Simulation summary

When thermal ALD of NiSi2 on Si-terminated NiSi2(111) from NiCp(NO), then SiCl4, then H2 (doses: 10 Pa for 2 s then 100 Pa for 10 s then 100 Pa for 10 s, with 5 s purges) is calculated with a mean-field microkinetic model on RPBE//rev-vdW-DF2 (worse than guessing on published processes) (remark: this model missed its lab check; growth from the precursor alone may be false; the model has no sink for the precursor's carbon, so any that stays limits growth; some by-products' volatility is assumed; saturation is unsure, as dense layers rebuild the surface; no growth of NiSi2, with solid Si3N4 favoured; that may be false, as this functional puts deposition too far uphill; not yet steady), the net Ni deposition per ALD cycle at 300 °C is 0.0053 atoms/nm² and the net Si deposition per ALD cycle at 300 °C is 0.00 atoms/nm². When thermal ALD of NiSi on Ni/Si-terminated NiSi(111) from Ni(iPr-amd)2, then SiH3N(CH3)2 (doses: 10 Pa for 2 s then 100 Pa for 10 s, with 5 s purges, iPr-amd: N,N'-diisopropylacetamidinate) is calculated with a mean-field microkinetic model on optB88-vdW//rev-vdW-DF2 (worse than guessing on published processes) (remark: this model missed its lab check; growth from the precursor alone may be false; the precursor already loosens a ligand as it lands; the model has no sink for the precursor's carbon, so any that stays limits growth; no growth of NiSi, with solid SiC favoured; that may be false, as this functional puts deposition too far uphill; not yet steady), the net Ni deposition per ALD cycle at 400 °C is 0.016 atoms/nm² and the net Si deposition per ALD cycle at 400 °C is 0.032 atoms/nm². We ran a mean-field microkinetic model on RPBE//rev-vdW-DF2 (worse than guessing on published processes) on thermal ALD of Ni2Si on Ni-terminated δ-Ni2Si(100) (axes b < a < c) from Ni(dmap)2, then SiHCl3, then H2 (doses: 10 Pa for 2 s then 100 Pa for 10 s then 100 Pa for 10 s, with 5 s purges, dmap: 1-dimethylamino-2-propoxide) (remark: this model missed its lab check; growth from the precursor alone may be false; the model has no sink for the precursor's carbon, so any that stays limits growth; some by-products' volatility is assumed; etching; that may be false, as this functional puts deposition too far uphill; the amount may depend on the film's assumed reach; etching may be this functional's error) and found that its net Ni deposition per ALD cycle at 400 °C is -10 atoms/nm² and its net Si deposition per ALD cycle at 400 °C is -5.0 atoms/nm².